DFT results

r2SCAN+SOC predicts that SnO2 (tin dioxide) (space group #137) has a lowest optical phonon at the zone centre (negative if imaginary) of -51.35 cm⁻¹.